With DFT-r2SCAN, we obtain for Ga2AlCo3Mn3Ta3 [Imm2, No. 44] an enthalpy of formation of -0.2 eV/atom.